Calculated properties

[HISS] Y3Ni2Si2 (space group Immm): density of states within about 0.2 eV of the Fermi energy = 0.413 states/eV per atom
[HSE06] Ca2BiI (space group R-3m), neutral point defect V(I), 28-atom simulation cell, with respect to the elemental phases (remark: doubtful: it includes the strain energy of another functional's geometry): ΔEf = 3.67 eV
[BEEF-vdW] KAgSiF6 (space group P312), neutral point defect O(i), periodic cell with 27 atoms: M_tot per cell = 1.998 μ_B, largest single-site spin moment (m_max) = 0.975 μ_B
[r²SCAN] Ta2MoRh9 (space group P4/mmm), neutral point defect Mo(Ta), 48-atom simulation cell, with respect to the elemental phases: ΔEf = 1.82 eV
[rVV10] AsP3 (space group Cm), 2D form, N = 2 layers (remark: doubtful): IP = 5.79 eV
[PET-MAD-S 1.6 (machine-learned potential)] TaW3Mo8 (space group Immm), (001) surface, 14.2 Å film: specific surface energy = 3.48 J/m^2
[GGA-PBEsol] TiZnBi, slab model of the (001) surface, ~14 Å thick ({001} of the parent tetragonal lattice): work function Φ = 4.17 eV
[GGA-PBEsol] Ba5Au2Bi (space group Fmmm), point defect Rb(Ba) (14-fold site), 1 in every 20 substituted: ΔE_sub = 0.59 eV
[MACE-MPA-0 (machine-learned potential)] LaYCo2 (space group C2), Zn substituting for Co (site 1 of 2), 1 in 14: ΔE_sub = -0.28 eV
[HSE06] Mg3BN3 (space group P4/mmm): a-axis lattice constant = 3.076 Å, unit-cell parameter c = 7.859 Å, density = 2.808 g cm⁻³, mean nearest-neighbor separation = 1.747 Å, shortest nearest-neighbor distance = 1.338 Å [experiment: Mg3BN3 (tetragonal, high-pressure phase): density = 2.8 g/cm³ (calculated from lattice parameters)]
[GGA-PBEsol] MgCd3STe3(11-20) surface (space group P3m1), 11.1 Å thick: computed Eg^dir = 1.601 eV
[GW (G₀W₀@r²SCAN)] ordered GaSe0.5S0.5 (space group Pmn21): computed energy band gap = 2.50 eV
[optPBE-vdW] Ag4MnCoAl2S8 (space group C2): density of states within about 0.4 eV of the Fermi energy = 0.464 states/eV per atom, spin polarisation of the electronic states near the Fermi level = 41.82 %, largest single-site spin moment (m_max) = 3.728 μ_B
[r²SCAN] CdZn3S3Se (space group P3m1), neutral O interstitial, 32-atom cell, from the pure elements: ΔEf = -0.09 eV
[HSE06] Sr3Ag8In3 (space group C2/m), point defect Sn(In) (next to 6 Ag and 2 In), 1 in every 6 substituted: density of states within about 0.4 eV of the Fermi energy = 0.395 states/eV per atom
[LDA] PdSe6Br2 (space group P-1), point defect Cl(Br), 1 in every 6 substituted (remark: doubtful: it includes the strain energy of another functional's geometry): ΔE_sub = -0.02 eV
[GGA-PBEsol] HfZr2SiC4(11-20) surface (space group P3m1), 3.4 Å thick: CBM depth below vacuum = 2.78 eV
[r²SCAN] Au5Sn2Sb2(010) surface (space group C2/m), 6.7 Å thick: density of states within about 0.2 eV of the Fermi energy = 0.463 states/eV per atom
[GGA-PBEsol] SrHOI (space group Pnma): formation energy = -1.98 eV per atom
[MACE-MPA-0 (machine-learned potential)] Cu6InSn (space group P-6m2): VRH shear modulus G = 34.37 GPa, VRH Young's modulus = 93.02 GPa, second-order elastic constant C11 = 140.9 GPa, second-order elastic constant C12 = 84.27 GPa, second-order elastic constant C13 = 82.88 GPa, second-order elastic constant C33 = 172.2 GPa
[r²SCAN] TiNiAl2 (space group P4/mmm), neutral point defect Ti(Al), periodic cell with 32 atoms: avg. 1NN radial relaxation around the defect (+ outward, − inward) = 0.005 Å, largest displacement of a host atom = 0.020 Å
[HSE12] Sc3Ir2Zn(101) surface (space group P4/mmm), 12.1 Å thick: computed energy band gap = 0.00 eV
[r²SCAN] Hf2CrN3(001) surface (space group Immm), 18.4 Å thick: mean nearest-neighbor separation = 2.155 Å, film thickness (nucleus to nucleus) = 17.10 Å, shortest nearest-neighbor distance = 2.031 Å
[r²SCAN] Ru5Rh(100) surface (space group C2/m), 12.3 Å thick: specific surface energy = 3.29 J/m^2
[GGA-PBEsol] beta-Ta2N, point defect Sc(Ta), 1 in every 18 substituted: density of states within about 0.4 eV of the Fermi energy = 0.307 states/eV per atom
[HSE06] PtNi4Cu4 (space group I4/mmm), (100) surface, 15.2 Å film: magnetic moment = 0.42 μB/atom
[HISS] Co2AuCuSn4(10-10) surface (space group P-3m1), 7.0 Å thick: computed energy band gap = 0.00 eV
[r²SCAN] Hf3N (space group P6322): mean atomic volume = 17.3 A^3/atom
[r²SCAN] SrAg6F8 (space group R-3), neutral point defect V(Ag), periodic cell with 30 atoms: M_tot per cell = 1 μ_B, largest single-site spin moment (m_max) = 0.183 μ_B
[HSE06] MoRu6Al5(001) surface (space group Immm), 19.0 Å thick: density of states within about 0.2 eV of the Fermi energy = 0.343 states/eV per atom
[vdW-DF-C09] SnGe4SiN8 (space group F-43m), neutral N vacancy (next to 3 Ge and 1 Sn), 28-atom cell, from the pure elements (remark: doubtful: it includes the strain energy of another functional's geometry): ΔEf = 1.74 eV
[GGA-PBEsol] Al5As4Sb (space group Cm), Si substituting for As (site 2 of 2), 1 in 12: computed max. energy gap near EF = 0.877 eV, computed energy of the lowest unoccupied state relative to the highest occupied state = 0.000 eV